Calculated properties

When Zn7MgSSe7 in P3m1 is calculated with r²SCAN, the density ρ is 4.863 g/cm3, the mean NN distance is 2.439 Å, the cell length a is 3.998 Å, the unit-cell parameter c is 26.32 Å and the average of the 4 shortest interatomic distances from the Zn site is 2.445 Å.
When Mg2Pb2SnS5 in R3m (+1.2% uniaxial strain along [0001]) is calculated with MACE-MPA-0 (machine-learned potential), the lowest zone-centre optic mode frequency (negative when imaginary) is 29.16 cm⁻¹.
We ran HSE on chalcopyrite CuBSe2 in I-42d (remark: doubtful: it includes the strain energy of another functional's geometry) and found that its heat of formation is -0.24 eV/atom.
We ran HSE12s on Cu2CdGeSSe3 in Cm and found that its computed bandgap is 1.24 eV.
When cubic CaSiO3 perovskite (under biaxial strain of +1.5% in the (110) plane) is calculated with B1WC, the lowest zone-centre optic mode frequency (negative when imaginary) is 203.3 cm⁻¹.
When BiNaK2 in P63/mmc (under biaxial strain of -2% in the (0001) plane) is calculated with r2SCAN+D3(BJ)-ATM, the computed minimum direct band gap is 0.437 eV.
We ran GGA-PBEsol on Pt3Ag in Pmmm and found that its electrical resistivity at 300 K is 13.4 μΩ·cm.
We ran rev-vdW-DF2 on BaClBr in Pnma and found that its volume per atom is 33.4 Å3/atom.
When CoMo in P4/mmm (fixed MoIr cell) is calculated with r²SCAN, the lowest zone-centre optic mode frequency (negative when imaginary) is 149.3 cm⁻¹.
We ran PET-MAD-S 1.6 (machine-learned potential) on CuTa in Pmmn (remark: doubtful: it relaxed to a cell whose proportions differ from the given one's by over 8%) and found that its lowest zone-centre optic mode frequency (negative when imaginary) is 109.2 cm⁻¹.
When HgMgSe2 in Pmn21 is calculated with HSE, the volume per atom is 27.9 Å3/atom.
When MoSrF6 in R-3 is calculated with PET-OMat-S (machine-learned potential), the bulk modulus K is 47 GPa.
When Mg2SrN2 in P-3m1 is calculated with PET-OMat-S+D3(BJ) (machine-learned potential), the volume per atom is 14.2 Å3/atom.
We ran r2SCAN-L on GeTaSi2C3Sn in Cm and found that its electronic DOS in a window of about ±0.2 eV centered on the Fermi energy is 0.366 states/eV per atom.
When SnCGeSi5 in Pmm2 is calculated with HISS, the electronic DOS in a window of about ±0.4 eV centered on the Fermi energy is 0.037 states/eV per atom, the arithmetic mean of the Voigt and Reuss shear moduli is 72.38 GPa, the Young's modulus (Voigt–Reuss–Hill average) is 175.6 GPa, the highest Γ-point phonon frequency of the simulation cell is 714.2 cm⁻¹, the enthalpy of mixing ΔH_mix from the Pmm2 end members Sn2GeSi5 and C2GeSi5 is 175.7 meV atom⁻¹ and the ν_VRH is 0.213.
We ran GGA-PBEsol on ZnCu2GeTe4 in I-4 (remark: without LO-TO splitting) and found that its ω_max(Γ) is 212 cm⁻¹.
We ran r²SCAN on InRhO4 in P21/c and found that its average nearest-neighbor distance around Rh (CN = 6) is 1.950 Å.
When In3Y in I4/mmm is calculated with HSE, the electronic DOS in a window of about ±0.2 eV centered on the Fermi energy is 0.440 states/eV per atom and the average band velocity magnitude at EF is 8.832 10⁵ m/s.
When Au5La in F-43m is calculated with PET-MAD-S 1.6 (machine-learned potential), the heat of formation is -0.53 eV/atom.
We ran HSE12 on L12 Au3Pt in Pm-3m and found that its electronic DOS in a window of about ±0.4 eV centered on the Fermi energy is 0.275 states/eV per atom.
When ZnSn2O5 in Cmcm is calculated with HSE06+BSE, the RI at 589 nm (incl. excitons) is 1.988.
When MoYC2 in P63/mmc is calculated with HSE12+SOC, the electronic DOS in a window of about ±0.2 eV centered on the Fermi energy is 0.323 states/eV per atom.
We ran LDA on Pt4FeMnTi2 in Cmmm and found that its electronic DOS in a window of about ±0.4 eV centered on the Fermi energy is 0.818 states/eV per atom, its spin polarization around the Fermi energy is -37.14 % and its max. atomic spin moment ms is 3.056 Bohr magnetons.
We ran PET-OMat-S (machine-learned potential) on Mo2WTa2C5 in P3m1 and found that its arithmetic mean of the Voigt and Reuss shear moduli is 189.3 GPa, its Young's modulus (Voigt–Reuss–Hill average) is 474.7 GPa, its elastic stiffness constant C11 is 560.4 GPa, its elastic stiffness constant C12 is 177.5 GPa, its elastic stiffness constant C13 is 176.1 GPa and its elastic stiffness constant C33 is 727.3 GPa.